DFT results

Task: estimate the r2SCAN result for TaMnNiPt (space group Pmmm).
Answer: magnetic moment 0.48 μB/atom

Task: estimate the r2SCAN result for Sr₂PtAgZn₆ (space group C2/m).
Answer: resistivity × MFP, worst axis 23.1 ×10⁻¹⁶ Ω m²

Q: What does r2SCAN give for K₃Cd₂OsO₆ (space group C2/m)?
A: The electron DOS mass mde is 5.1 m_e, the conduction band effective density of states Nc at room temperature is 2.9e+20 cm⁻³, the energy of the next same-spin conduction band above the lowest conduction band is 0.23 eV, the valence-band hole effective mass is 2.8 m_e, the hole density-of-states effective mass is 8.1 m_e and the effective density of states at the valence band edge at room temperature is 5.8e+20 cm⁻³.

Task: estimate the r2SCAN result for La2Sc2O5 (space group Imma).
Answer: fraction of incident sunlight absorbed by an opaque specimen 80 %, visible transmittance T_vis at a film thickness of 10 nm 74 %, hyperbolic bandwidth 0.00 eV and absorptive part ε2 of the interband dielectric function averaged from 800 to 2500 nm 4.2

Task: estimate the r2SCAN result for Ca₂In₂Ga (space group C2/m).
Answer: absorptive part ε2 of the interband dielectric function averaged from 800 to 2500 nm 23

Q: What does r2SCAN give for CaMg₂Zn₉ (space group R3̄m)?
A: The spectral position of the reflectivity minimum is 700 nm and the reflectance at the dip is 66 %.

Q: What does r2SCAN give for Fe₆GaSi (space group P4/mmm)?
A: The interband imaginary permittivity ε″ at 0.5 eV is 50, the interband imaginary permittivity ε″ at 0.75 eV is 34, the interband imaginary permittivity ε″ at 1 eV is 45, the interband imaginary permittivity ε″ at 1.25 eV is 40, the interband imaginary permittivity ε″ at 1.5 eV is 35 and the interband imaginary permittivity ε″ at 2 eV is 28.

Q: What does r2SCAN give for BaCa₅Mg₆ (space group Cmmm)?
A: The formation energy per atom is -0.06 eV atom⁻¹.

Task: estimate the r2SCAN+rVV10 result for LaAcS₄ (space group Cm).
Answer: electron DOS mass mde 1.2 m_e, conduction band effective density of states Nc at room temperature 3.4e+19 cm⁻³, energy of the next conduction band above the lowest one 0.60 eV, valence-band hole effective mass 0.78 m_e, hole density-of-states effective mass 1.6 m_e and effective density of states at the valence band edge at room temperature 4.9e+19 cm⁻³

Q: What does r2SCAN give for Sc₃MgC₄ (space group Immm)?
A: The V/N is 12.1 A^3/atom.

Q: What does r2SCAN+rVV10 give for Hg2TeS (space group P-4m2)?
A: The intensity reflection coefficient at 450 nm is 30 %, the intensity reflection coefficient at 550 nm is 31 %, the intensity reflection coefficient at 633 nm is 32 % and the intensity reflection coefficient at 650 nm is 32 %.

Q: What does r2SCAN give for HfRhPtZn (space group F4̄3m)?
A: The formation energy per atom is -0.88 eV atom⁻¹.

Q: What does HSE06 give for post-perovskite CaIrO₃?
A: The me* (lightest direction) is 2.0 m_e, the electron DOS mass mde is 7.6 m_e, the conduction band effective density of states Nc at room temperature is 5.3e+20 cm⁻³, the valence-band hole effective mass is 3.5 m_e, the effective mass of holes mh along the lowest-mass direction is 1.4 m_e and the hole effective mass along the heaviest direction is 43 m_e.

Q: What does r2SCAN give for BaLaAu₃ (space group Cmcm)?
A: The C44 is 20.6 GPa, the C55 is 26.9 GPa and the C66 is 17.3 GPa.

Task: estimate the r2SCAN+U result for Mg2FeO4 (space group Cmmm).
Answer: electron DOS mass mde 2.7 m_e, conduction band effective density of states Nc at room temperature 1.1e+20 cm⁻³, energy of the next same-spin conduction band above the lowest conduction band 0.29 eV, valence-band hole effective mass 2.8 m_e, hole density-of-states effective mass 7.1 m_e and effective density of states at the valence band edge at room temperature 4.8e+20 cm⁻³

Task: estimate the r2SCAN result for Fe₂Ni₃Rh₄ (space group C2/m).
Answer: ⟨q_Bader⟩(Fe) 0.56 e, ⟨q_Bader⟩(Ni) 0.08 e and ⟨q_Bader⟩(Rh) -0.34 e

Q: What does r2SCAN give for CrAl₂ (space group Pnma)?
A: The resistivity × MFP, worst axis is 40.6 ×10⁻¹⁶ Ω m².

Task: estimate the r2SCAN result for Sr₂Bi₂O₇ (space group Imma).
Answer: ratio of bulk to shear moduli (K/G) 1.81, longitudinal elastic wave velocity (vl) 5.39 km/s, shear sound velocity 3.04 km/s, average sound velocity 3.38 km/s, θD 407 K and theoretical minimum κL 1.0 W/m-K

Task: estimate the r2SCAN+rVV10 result for Ba₃NCl₃ (space group C2/m).
Answer: VB1–VB2 splitting 0.00 eV

Q: What does r2SCAN give for Mn₃Au₅ (space group C2/m)?
A: The first-neighbor distance r(Mn–Au) is 2.69 angstrom and the minimum Au–Au interatomic distance is 2.81 angstrom.

Q: What does r2SCAN give for BaMg₂Ga₄Al (space group R3̄m)?
A: The 3p-projected electron count per Al site in the occupied bands is 2.1 and the Al 3p-band center vs. EF (occupied states) is -4.88 eV.

Q: What does r2SCAN give for Ba₅Sr₄Mg (space group P4/mmm)?
A: The density ρ is 3.03 g/cm3.

Q: What does r2SCAN give for ZrCu₃Ga (space group P2₁/m)?
A: The first-neighbor distance r(Cu–Ga) is 2.43 angstrom, the minimum Cu–Cu interatomic distance is 2.45 angstrom and the first-neighbor distance r(Zr–Cu) is 2.75 angstrom.

Q: What does r2SCAN+rVV10 shifted to the HSE06 gap give for C₁₀H₁₆N₆NiO₆ (space group P2₁/c)?
A: The refractive index at 589 nm at 46° to the c axis is 1.49, the refractive index n at 37° from [100] (λ = 589 nm) is 1.82 and the refractive index along the b axis at 589 nm is 1.87.